Calculated properties

Task: estimate the DFT-r2SCAN result for ordered Ge₀.₅Sn₀.₅TaC in P3m1, No. 156 (biaxially strained by +0.5% in the (0001) plane).
Answer: electronic DOS in a window of about ±0.2 eV centered on the Fermi energy 0.488 states/eV per atom

Q: What does r2SCAN+rVV10 give for Al₄NiPt₂Co in Pm, No. 6?
A: The electronic DOS in a window of about ±0.2 eV centered on the Fermi energy is 0.286 states/eV per atom.

Q: What does PBEsol+SOC give for Hf₄CN₃ in Pm3̄m, No. 221?
A: The electronic DOS in a window of about ±0.2 eV centered on the Fermi energy is 0.266 states/eV per atom.

Task: estimate the DFT-PBEsol result for Nb₂Ta₂CN₃ in Cm, No. 8 (uniaxial strain ∥ [100]: +3%).
Answer: electronic DOS in a window of about ±0.2 eV centered on the Fermi energy 0.330 states/eV per atom

Task: estimate the revPBE result for an atomically thin sheet of VWS₂Se₂ (lattice fixed to that of WMoS₂Se₂).
Answer: electronic DOS in a window of about ±0.2 eV centered on the Fermi energy 0.412 states/eV per atom, near-E_F spin polarization 5.07 % and largest atomic spin magnetic moment 0.372 Bohr magnetons

Q: What does DFT-PBEsol give for PtIrSi in F-43m?
A: The electronic DOS in a window of about ±0.2 eV centered on the Fermi energy is 0.295 states/eV per atom, the mean Fermi velocity ⟨v_F⟩ is 10.44 10⁵ m/s, the modulus of rigidity (Hill average) is 97.97 GPa, the E_VRH is 261.1 GPa, the VRH Poisson's ratio is 0.333 and the polycrystalline longitudinal elastic wave velocity v_l is 5.013 km/s.

Q: What does DFT-r2SCAN give for ZnMn₃N in Pm3̄m, No. 221 (lattice fixed to that of Ni₃ZnN)?
A: The electronic DOS in a window of about ±0.2 eV centered on the Fermi energy is 0.482 states/eV per atom, the near-E_F spin polarization is -27.12 % and the largest atomic spin magnetic moment is 3.181 Bohr magnetons.
As measured, unstrained ZnMn3N (cubic, Pm-3m) has an ordered moment of 1 μB (for Mn, 4.2 K, Mn II site).

Q: What does DFT-PBEsol give for AgCo₃ in Pmmm, No. 47 (biaxially strained by -3% in the (001) plane)?
A: The electronic DOS in a window of about ±0.2 eV centered on the Fermi energy is 1.103 states/eV per atom, the mean Fermi velocity ⟨v_F⟩ is 2.600 10⁵ m/s, the near-E_F spin polarization is -72.69 %, the largest atomic spin magnetic moment is 1.651 Bohr magnetons and the mean in-plane normal stress in the tension-positive convention is -7.496 GPa.

Task: estimate the DFT-PBE result for delta-TiH₂.
Answer: electronic DOS in a window of about ±0.2 eV centered on the Fermi energy 0.584 states/eV per atom, mean Fermi velocity ⟨v_F⟩ 1.896 10⁵ m/s, Drude plasma energy ħω_p averaged over directions 2.856 eV and directionally averaged resistivity–mean free path product 10.94 10⁻¹⁶ Ω m²

Task: estimate the DFT-r2SCAN result for AlB2-type CaSi₂ in P6/mmm, No. 191.
Answer: electronic DOS in a window of about ±0.2 eV centered on the Fermi energy 0.489 states/eV per atom, mean Fermi velocity ⟨v_F⟩ 7.019 10⁵ m/s and ΔE (vs. R3̄m phase) 96.18 meV/atom

Q: What does DFT-PBE give for Zn₃Se₂Te in P3̄m1, No. 164?
A: The electronic DOS in a window of about ±0.2 eV centered on the Fermi energy is 0.261 states/eV per atom.

Task: estimate the vdW-DF-cx result for CuZnSn2O6 in R3.
Answer: electronic DOS in a window of about ±0.2 eV centered on the Fermi energy 0.409 states/eV per atom, near-E_F spin polarization -99.59 % and largest atomic spin magnetic moment 0.592 Bohr magnetons

Q: What does PBE+D3(BJ) give for WGe₂ in I4/mmm, No. 139?
A: The electronic DOS in a window of about ±0.2 eV centered on the Fermi energy is 0.280 states/eV per atom and the mean Fermi velocity ⟨v_F⟩ is 4.675 10⁵ m/s.

Q: What does DFT-PBEsol give for ordered AlTe₀.₅S₀.₅ in Fmmm, No. 69?
A: The electronic DOS in a window of about ±0.2 eV centered on the Fermi energy is 0.123 states/eV per atom.

Q: What does revPBE give for α-Sn in Fd-3m (remark: doubtful)?
A: The electronic DOS in a window of about ±0.2 eV centered on the Fermi energy is 0.085 states/eV per atom.

Q: What does DFT-PBEsol give for an atomically thin sheet of ordered Zr₀.₅Ti₀.₅Te₂ (+0.75% in-plane biaxial strain)?
A: The electronic DOS in a window of about ±0.2 eV centered on the Fermi energy is 0.399 states/eV per atom, the E_strain is 0.206 meV/atom and the average in-plane stress (tensile positive) is 0.373 N/m.